Computed values

Pt5MgP (P4/mmm, #123), paired Mg-on-Pt and Pt-on-Mg antisites, charge: 0 | r²SCAN | site-exchange energy for two neighboring atoms: 2.33 eV